{"formula": "tetragonal BaTiO3", "sg": "P4mm", "case": "Cd on Ba's site", "xc": "DD-RSH-CAM", "remark": "the perfect host is probably unstable at 0 K", "distance from the Cd atom to its nearest neighbour, O (charge +2) [Å]": 2.32, "displacement of the Cd atom from the lattice site (charge +2) [Å]": 0.55, "distance from the Cd atom to its nearest neighbour, O (charge 0) [Å]": 2.28, "displacement of the Cd atom from the lattice site (charge 0) [Å]": 0.67}